{"formula": "gaseous Al(GeH3)Cl2⁺", "case": "doublet, cation of: dichloro(germyl)aluminium", "xc": "ωB97X-D3(BJ)", "Al–Ge distance [angstrom]": 2.755, "center–ligand internuclear distance R(Al–Cl) [angstrom]": 2.028, "bond angle ∠(Cl–Al–Cl) [deg]": 145, "smallest chlorine–aluminum–germanium angle [deg]": 106, "largest chlorine–aluminum–germanium bond angle [deg]": 108}
{"formula": "CoCp2 adsorbed on TiN(111), with a full layer of O in the places of the next N, and H on one O in three", "case": "coverage 1.08 per nm², intact", "xc": "r2SCAN+rVV10", "remark": "an idealized termination", "surface deformation energy [eV]": 0.01, "deformation energy of the adsorbate [eV]": 0.02, "interaction energy of the deformed adsorbate and surface [eV]": -0.93, "nonlocal dispersion contribution to the adsorption energy [eV]": -0.50}
{"formula": "Ti + Te system (two neutral atoms in free space)", "case": "lowest electronic state found, relative to the separated-atom limit", "xc": "scalar-relativistic ωB97M-V", "remark": "not checked against measurements", "potential energy of interaction with the atoms 0.6 Å apart [eV]": 1062.0, "potential energy of interaction with the atoms 0.7 Å apart [eV]": 622.1, "potential energy of interaction with the atoms 0.8 Å apart [eV]": 390.6, "potential energy of interaction with the atoms 0.9 Å apart [eV]": 258.1, "potential energy of interaction with the atoms 1 Å apart [eV]": 174.2, "potential energy of interaction with the atoms 1.1 Å apart [eV]": 117.7}
{"formula": "a-InGaZnO (In:Ga:Zn = 10:1:1)", "case": "In atom (bonded to 6 O; 3.86 Å from the defect) at interstitial H (charge -1; as H on metal; nearest metals In at 1.8 Å, In at 2.1 Å, In at 2.8 Å, In at 2.8 Å and In at 2.8 Å)", "xc": "HSE06 on r2SCAN geometries", "remark": "such values missed their lab check, which had only other elements; a learned potential made the glass; usually not the lowest form at this charge", "QCC C_Q for In-115 [MHz]": 126}
{"formula": "a-InGaZnO (In:Ga:Zn = 1:3:2)", "case": "O atom (bonded to 2 In, 1 Ga and 1 Zn at 1.85 to 2.47 Å), defect-free quenched configuration #3", "xc": "DFT (r2SCAN)", "remark": "such values missed their lab check; a learned potential made the glass", "¹⁷O quadrupolar coupling constant C_Q [MHz]": 4.70, "electric-field-gradient (EFG) asymmetry η": 0.19}
{"formula": "gaseous Rh(thd)", "case": "name: (2,2,6,6-tetramethyl-3,5-heptanedionato)rhodium", "xc": "B2GP-PLYP-D3(BJ)//ωB97X-D3(BJ)", "remark": "not checked against measurements; a ground state's spin is unsure; spin-contaminated; an electronic state is unsure", "E(neutral) − E(anion) with both at the neutral equilibrium geometry [eV]": 0.25}
{"formula": "Cl-passivated Si(001)-(2×1)", "case": "neutral Te atom on Si's site, in-plane supercell area 2.36 nm²", "xc": "r2SCAN+rVV10", "mean length of the Te atom's bonds to the host (in the top atomic layer, without that site's Cl) [Å]": 2.64}
{"formula": "atomic N adsorbed on Al-terminated θ-CuAl2(001)", "xc": "RPBE//rev-vdW-DF2", "remark": "the same calculation in rev-vdW-DF2 missed its lab check", "formation energy referenced to gas-phase NH3 and H2 [eV]": -0.34}
{"formula": "an adatom of Mo on free-standing monolayer MoS2 (2H) under 2% biaxial tension", "xc": "hybrid DFT (HSE06)", "lowest-energy charge state for a mid-gap Fermi level [e]": 1, "most positive stable charge state [e]": 1, "minimum stable charge state [e]": 0.00}
{"formula": "P solute at the fcc Cu Σ3 (111)[1-10] STGB (coherent twin)", "case": "on Cu sites, solute coverage 1.51 atoms/nm²", "xc": "r2SCAN + Landauer transport", "remark": "this method missed its lab check on pure metals' clean boundaries; the solute hardly binds there; the solute's site lies off the boundary plane; may not be converged", "solute-induced increase in specific grain boundary resistance [fΩ m²]": 0.132, "RA product [fΩ m²]": 0.157, "average reflection probability R [%]": 14.9, "G/A (Landauer) [×10¹⁵ S/m²]": 0.9490}
{"formula": "SiH3/β-Si3N4(0001) adsorption system with site densities of 6.0 per nm² for NH2 and 6.0 per nm² for NH", "case": "0.67 intact molecules per nm²", "xc": "ωB97M-V//r2SCAN+rVV10", "remark": "not checked against measurements", "adsorption energy E_ads (negative = exothermic) [eV]": -0.26}
{"formula": "gaseous [TiEt4]2", "xc": "PBE0-D3(BJ)", "distance from the central Ti to the ligand C atom [angstrom]": 2.073, "central Ti atomic charge from intrinsic atomic orbitals [e]": 1.40, "central-atom Ti charge from Bader charge analysis [e]": 1.92, "distance between the two central atoms [angstrom]": 4.934}
{"formula": "amorphous Ga-Zn-O with Ga:Zn = 2:1", "case": "Zn atom (bonded to 5 O at 1.88 to 2.29 Å), defect-free quenched configuration #1", "xc": "r2SCAN with semicore states", "remark": "such values missed their lab check; a learned potential made the glass", "nuclear quadrupole coupling constant C_Q of ⁶⁷Zn [MHz]": -33.6}
{"formula": "a-InGaZnO (In:Ga:Zn = 2:1:1)", "case": "Zn atom (bonded to 4 O; 3.96 Å from the defect) at an O vacancy (charge 0; the missing O was bonded to 1 In, 1 Ga and 1 Zn; nearest metals Zn at 1.5 Å, Ga at 1.7 Å, In at 2.1 Å, Ga at 2.9 Å and Zn at 3.5 Å)", "xc": "DFT (r2SCAN)", "remark": "such values missed their lab check; a learned potential made the glass", "nuclear quadrupole coupling constant C_Q of ⁶⁷Zn [MHz]": -22.5, "electric-field-gradient (EFG) asymmetry η": 0.43}
{"formula": "gaseous ReF6", "case": "name: rhenium hexafluoride", "xc": "ωB97M-V//ωB97X-D3(BJ)", "E(cation, optimized) − E(cation, neutral geometry) [eV]": -0.37, "anion relaxation energy (E_relaxed − E_neutral geometry) [eV]": -0.42}
{"formula": "interstitial H in amorphous In-Ga-Zn oxide (In:Ga:Zn = 4:2:3)", "xc": "HSE06 + transition-state theory with r2SCAN prefactors", "remark": "a learned potential made the glass; the activation energy is too high, to judge by measurements", "standard deviation over samples of the activation energy of the defect's diffusivity at charge +1, 100 to 400 °C [eV]": 0.17}
{"formula": "β-Sn (221)[1-10] symmetric tilt grain boundary", "xc": "RPBE", "remark": "the same calculation in r2SCAN missed its lab check; the boundary is a wide layer", "σGB (grain boundary energy) [J m⁻²]": 0.198}
{"formula": "O-vacancy defect near the interface of an amorphous Al2O3 film on amorphous InGaZn4O7", "case": "4-coordinated site (all Al) in amorphous Al2O3, 3.9 Å away from interface 2", "xc": "hybrid DFT (HSE06)", "remark": "one site in one model", "M_tot (spin) for charge state +1 [μB]": 1, "shortest Al···Al separation across the vacancy, charge state +1 [angstrom]": 2.79, "largest Hirshfeld atomic magnetic moment, on Al, in charge state +1 [μB]": 0.27}
{"formula": "N at the Σ3 symmetric tilt boundary with (111) boundary plane and [1-10] tilt axis in fcc Ir", "case": "solute coverage of one atom per 0.77 nm²", "xc": "DFT (r2SCAN)", "remark": "this method missed its lab check", "ΔE_seg for the lowest-energy segregation site, bulk Ir interstitial reference (negative = attractive) [eV]": -0.08}
{"formula": "the reaction cyclo[C(C(CH3)2)CHCHC(CH3)CHCH]* + O* → cyclo[C(C(CH2)(CH3))CHCHC(CH3)CHCH]* + OH* on Ru(0001)", "xc": "r2SCAN+rVV10//rev-vdW-DF2", "remark": "not checked against measurements", "ΔE_rxn (species adsorbed separately) [eV]": 0.23}
{"formula": "Al", "sg": "Fm-3m", "case": "(354) surface, unreconstructed, vicinal to (111)", "lab value": "Al (Fm-3m): work function 4.24 eV (298 K, contact potential difference)", "xc": "RPBE on rescaled PBEsol geometries", "remark": "not checked against measurements", "workfunction [eV]": 4.1}
{"formula": "gas-phase EI fragmentation WHCl4 + e⁻ → [WCl4]⁺ + H + 2e⁻", "xc": "B2GP-PLYP-D3(BJ)//ωB97X-D3(BJ)", "remark": "not checked against measurements", "thermochemical onset at 0 K [eV]": 9.86}
{"formula": "S + Au system (two neutral atoms in free space)", "case": "lowest electronic state found, relative to the separated-atom limit", "xc": "scalar-relativistic LDA", "remark": "not checked against measurements", "potential energy of interaction with the atoms 1.3 Å apart [eV]": 29.27, "potential energy of interaction with the atoms 1.4 Å apart [eV]": 16.70, "potential energy of interaction with the atoms 1.5 Å apart [eV]": 8.569, "potential energy of interaction with the atoms 1.6 Å apart [eV]": 3.360, "potential energy of interaction with the atoms 1.8 Å apart [eV]": -1.876, "potential energy of interaction with the atoms 2 Å apart [eV]": -3.538}
{"formula": "clean Pt(111)", "case": "reaction Ru(tmm)(CO)3 → C7H5O3Ru* + H* (by C-H scission; Ru(tmm)(CO)3 = tricarbonyl(trimethylenemethane)ruthenium) at a full inhibitor layer of aniline (bound by aniline → aniline*; 1.8 per nm²), 10 Pa gas pressure, 1.67 nm² cell", "xc": "transition-state theory on rev-vdW-DF2//r2SCAN+rVV10", "remark": "not checked against measurements; from a constrained structure, not a true saddle; the inhibitors move aside, over an unknown barrier; the top may be a constrained point on the way into the layer; with estimated vibrations", "log10 of the surface reaction rate constant relative to the adsorbed state, k in s⁻¹, T = 250 °C": 4.4}